Simulation summary

## cubic K2SrNiN6O12 (Fm-3)
B3LYP results
total magnetic moment per atom: 0.09 μB per atom

## calcite-type SrCO3, under uniaxial strain of +3% in the [1-100] direction, other dimensions fixed
DFT (PBEsol) results
remark: doubtful
reciprocal of the direction-averaged inverse hole effective mass: 2.509 m0

## HfZrSnSe6, two-dimensional crystal, ε_biax = +4.5% in plane
DFT (PBEsol) results
average nearest-neighbor distance: 2.672 angstrom
thickness d from the bottommost to the topmost atom: 3.210 angstrom
shortest Se–X distance (X in the first shell): 2.622 angstrom
longest Se–X distance (X = first-shell neighbor): 2.860 angstrom

## trigonal W2TeO9 (P-3m1)
MACE-MPA-0 (machine-learned potential) results
G_VRH: 113.7 GPa
Young's modulus E in the Hill approximation: 282.7 GPa
C11: 326.2 GPa
C12: 82.76 GPa
C13: 139.7 GPa
C33: 273.8 GPa

## CuAu-I ordered InGaAs2
DFT-LDA results
remark: without LO-TO splitting
top zone-centre optical mode: 245 cm^-1

## tetragonal Hf2GeSiO8 (I-4)
DFT-LDA results
remark: doubtful
reciprocal of the direction-averaged inverse hole effective mass: 1.421 m0

## hcp Ru (P63/mmc), -1.5% biaxial strain in the (10-10) plane
GFN1-xTB (tight binding) results
strain energy E_s: 9.439 meV/atom
mean in-plane normal stress in the tension-positive convention: -7.970 GPa

## hexagonal Ni3SnBi (P-6m2)
DFT-LDA results
enthalpy of formation: 0.09 eV/atom

## TaNbN2 (C2/m), +3% biaxial strain in the (001) plane
DFT (PBE) results
average DOS within approximately ±0.2 eV of the Fermi level: 0.197 states/eV per atom
strain energy E_s: 36.29 meV/atom
mean in-plane normal stress in the tension-positive convention: 17.05 GPa

## CuPt-ordered In2AsSb (R3m), +0.8% biaxial strain in the (11-20) plane
DFT-LDA results
strain energy E_s: 1.198 meV/atom
mean in-plane normal stress in the tension-positive convention: 0.770 GPa

## cubic LiPtCd2 (Fm-3m)
PET-OMAD-S (machine-learned potential) results
V/N: 16.7 Å3/atom

## rutile VO2, -1.2% isotropic strain within the (110) plane
DFT-LDA results
total magnetic moment per atom: 0.31 μB per atom

## NaBS2 (Pmc21)
HSE06@PBE results
calculated VBM–CBM gap: 1.43 eV

## monoclinic Au2InGaO4 (C2/m)
r2SCAN+D3(BJ)-ATM results
enthalpy of formation: -1.24 eV/atom

## rhombohedral GaAlAsSb (R3m)
PET-OMat-S (machine-learned potential) results
V/N: 27.1 Å3/atom

## orthorhombic LaY2AlO6 (Pmn21)
MACE-MPA-0 (machine-learned potential) results
frequency of the lowest Γ-point optical mode (negative values denote imaginary frequencies): 46.17 cm^-1

## ZnGeN2 (P21/c)
PBE+D3(BJ) results
remark: doubtful: it includes the strain energy of another functional's geometry
enthalpy of formation: -0.15 eV/atom

## monoclinic InSbSeTe2 (C2/m)
PBE+D3(BJ) results
enthalpy of formation: -0.25 eV/atom

## rhombohedral Si5C3Ge2 (R3m)
DFT (PBEsol) results
average DOS within approximately ±0.2 eV of the Fermi level: 0.211 states/eV per atom

## cubic Ti3InN (Pm-3m)
vdW-DF-cx results
remark: without LO-TO splitting
top zone-centre optical mode: 592 cm^-1

## TiTaWVC2 (Pm)
DFT (r2SCAN) results
unit cell dimension a: 5.208 angstrom
b-axis lattice constant: 3.027 angstrom
c-axis length: 9.508 angstrom
mass density: 10.81 g/cm^3
average nearest-neighbor distance: 2.097 angstrom
conventional-cell β: 90.44 degrees

## CuAu-ordered CuInSe2, pressure: 1.5 GPa
HSEsol results
calculated min. direct gap: 0.649 eV
lab value: CuInSe2 (chalcopyrite, I-42d) at ambient pressure: band gap 1.0 eV (298 K)

## rhombohedral CaZnO2 (R-3m)
LAK results
enthalpy of formation: -2.40 eV/atom

## Sc2Tl (P63/mmc)
AM05 results
enthalpy of formation: -0.32 eV/atom